First-principles data

compound, space group, case, method, remark, surface formation energy [J m-2], lab value
zinc metasilicate, C2/m, "(100)-oriented surface, t_film = 11.8 Å", PBE+U, doubtful: it includes the strain energy of another functional's geometry, 1.87, -
ordered PbS0.75Se0.25, R-3m, "(11-20)-oriented surface, t_film = 8.4 Å", PET-MAD-S 1.6 (machine-learned potential), -, 0.28, -
antifluorite Mg2Sn, Fm-3m, "(111) surface, 11.8 Å film", DFT-PBEsol, doubtful: it includes the strain energy of another functional's geometry, 0.51, -
hcp Ru, P63/mmc, "(0001) surface, 6.4 Å film", DFT-r2SCAN, -, 2.71, -
AlCu, R-3m, "(11-20)-oriented surface, t_film = 9.6 Å", DFT (LDA), doubtful: it includes the strain energy of another functional's geometry, 1.56, -
CsCl-type CsI, Pm-3m, "(110) surface, 16.5 Å film", DFT-PBE, -, 0.10, -
rock-salt sodium fluoride, -, "(001)-oriented surface, t_film = 4.7 Å", DFT-PBE, -, 0.26, -
CuZnO2, Pmma, "(110)-oriented surface, t_film = 7.8 Å", DFT-PBEsol, -, 0.11, -
ZnSnO3, C2/m, "(100) surface, 12.6 Å film", optB86b-vdW+U, doubtful: it includes the strain energy of another functional's geometry, 0.88, -
InAl2GaAs3Sb, Cm, "(010)-oriented surface, t_film = 6.2 Å", DFT (LDA), doubtful: it includes the strain energy of another functional's geometry, 0.78, -
Sc5GaN6, C2/m, "(100) surface, 20.3 Å film", DFT-PBE, -, 1.06, -
hexagonal niobium disilicide, -, "(0001)-oriented surface, t_film = 6.6 Å", DFT-PBE, doubtful: it includes the strain energy of another functional's geometry, 2.25, -
MnP-type CrP, Pnma, "(100) surface, 10.7 Å film", DFT-PBE, doubtful, 2.48, -
B11 TiCu, -, "(100)-oriented surface, t_film = 6.2 Å", RPBE, -, 1.82, -
Heusler LiPd2Ge, Fm-3m, "(110)-oriented surface, t_film = 10.6 Å", DFT-PBEsol, -, 1.00, -
magnesium monoxide, P42/mnm, "(100)-oriented surface, t_film = 11.1 Å", MACE-MPA-0 (machine-learned potential), -, 0.96, "MgO (Fm-3m): surface energy 1.15 J/m² ((100) face, 293 K, effective fracture surface energy, may include plastic work, cleavage)"